At the r2SCAN meta-GGA level, La2W2O7(TeO3)2 (space group P-1) shows a 5d orbital population per La atom (occupied states) of 1.0, an occupied La 5d band center relative to the valence band maximum of -3.01 eV, a 4f orbital population per La atom (occupied states) of 0.2, an occupied La 4f band center relative to the valence band maximum of -1.97 eV, a 5d orbital population per W atom (occupied states) of 3.1 and an occupied W 5d band center relative to the valence band maximum of -4.06 eV.
At the r²SCAN shifted to the HSE06 gap level, the rubidium silver cadmium fluoride Rb₄AgCd₃F₁₂ (space group Im3̄m) shows a long-wavelength refractive index of 1.58, an electronic contribution to the dielectric constant of 2.50, a refractive index at 589 nm of 1.77, a direct absorption edge (α = 1 μm⁻¹) of 2.11 eV, a theoretical optical absorption onset relative to E_g of 0.11 eV and a direct absorption edge (α = 10 μm⁻¹) of 2.81 eV.